Simulation summary

ordered K1.5Li0.5O (space group Pn-3m, cubic) by DFT-LDA (remark: doubtful: the cell and its end members may not have kept one structure) -> ΔH_mix relative to Li2O (Fm-3m) and K2O (Fm-3m) 230.7 meV/atom